We ran PBEsol+D3(BJ) on CaMgTe$_2$ (R$\bar{3}$m) (-2.4% biaxial strain in the (0001) plane) and found that its calculated smallest direct gap is 2.227 eV. We ran DFT (PBEsol) on AgAlTe$_2$ (P$\bar{4}$m2) and found that its mean electron effective mass is 0.09 electron masses. We ran r2SCAN meta-GGA on BaMnRhP2 (I-4m2, tetragonal) and found that its lattice constant a is 3.938 Å, its lattice constant c is 12.37 Å, its density is 6.184 g/cm³ and its mean distance to the nearest neighbour is 2.501 Å. When AgSeO3 (P2_1/m, monoclinic) is calculated with HSEsol, the calculated smallest direct gap is 2.546 eV, the shear modulus (Hill average) is 40.27 GPa, the Young's modulus (Hill average) is 104.2 GPa, the Poisson's ratio (Hill average) is 0.293, the longitudinal speed of sound in a polycrystal is 4.604 km/s and the transverse speed of sound in a polycrystal is 2.490 km/s. We ran r2SCAN meta-GGA on Cs2ThI4Br2 (C2/m, monoclinic) and found that its mean electronic relative permittivity is 3.264 and its long-wavelength refractive index (mean over directions) is 1.807. We ran DFT (PBEsol) on Cs$_3$TeO$_4$F (P$\bar{4}$3m) (-1.5% biaxial strain in the (111) plane) and found that its lowest optical phonon at the zone centre (negative if imaginary) is 24.26 cm⁻¹, its mean electronic relative permittivity is 2.668, its long-wavelength refractive index (mean over directions) is 1.633 and its birefringence (extraordinary less ordinary index) is -0.002. When ordered In$_{0.5}$Ga$_{0.5}$S$_{0.75}$Se$_{0.25}$ (R3m) (+1% biaxial strain in the (0001) plane) is calculated with r²SCAN+D3(BJ)+SOC, the calculated band gap is 1.08 eV. We ran r²SCAN+D3(BJ) on SbF$_3$ (Ama2) (at 1 GPa) (remark: without LO-TO splitting) and found that its highest zone-center phonon frequency is 574 cm⁻¹.